First-principles data

gaseous VH(OEt)3 (name: triethoxohydridovanadium) was studied in ωB97X-D3(BJ), where its maximum O–V–O valence angle equals 121 deg.